DFT results

Crystal	Symmetry	Method	Width of the photon-energy range with hyperbolic dispersion [eV]	Mean imaginary part of the interband dielectric function from 800 to 2500 nm
Sc4HfN4	R-3m	r²SCAN	0.00	28
Mg2VNi9	P4/mmm	r²SCAN	0.00	60
Ca2Si3	Cmcm	r²SCAN	0.00	28
Y4Ni3Pd	Pm	r²SCAN	0.00	38
La3Ir7Zn2	R-3m	r²SCAN	0.00	59
Ca8Pt2Sn	C2/m	r²SCAN	0.00	29
LaIrGaN	P4/nmm	r²SCAN	0.52	24
Pd3Au2Sn2	R-3m	r²SCAN	0.00	26